{"formula": "Cs3NaGe9", "sg": "#75", "xc": "DFT-r2SCAN", "calculated density [g/cm3]": 3.44, "ΔE vs. competing phases [meV atom⁻¹]": 80, "crystal binding energy relative to isolated atoms [eV per atom]": 3.04}
{"formula": "Nb2IrBe2", "sg": "#71", "xc": "DFT-PBEsol", "calculated density [g/cm3]": 10.12, "ΔE vs. competing phases [meV atom⁻¹]": 31, "Fermi-level density of states [per eV per atom]": 0.71}
{"formula": "HfTaC", "sg": "R-3m", "xc": "DFT-r2SCAN", "calculated density [g/cm3]": 13.77, "crystal binding energy relative to isolated atoms [eV per atom]": 8.00, "Fermi-level density of states [per eV per atom]": 0.393}
{"formula": "W6RuC7", "sg": "#160", "xc": "DFT-r2SCAN", "calculated density [g/cm3]": 14.47, "ΔE vs. competing phases [meV atom⁻¹]": 188, "crystal binding energy relative to isolated atoms [eV per atom]": 7.64, "Fermi-level density of states [per eV per atom]": 0.25}